Computed values

r2SCAN on HSE06 geometries predicts that a defect pair of F in an interstitial position and a Nb atom occupying a Hf lattice site (F$_\text{i}$–Nb$_\text{Hf}$) in monoclinic hafnium oxide in P2$_{1}$/c, No. 14 (charge -2, spin 1, about C1 symmetry, nucleus: Hf with 7 O at 2.01 to 2.27 Å, 3.37 Å from the atom with the most spin) has a Voronoi spin population of the atom of 0.008 electrons.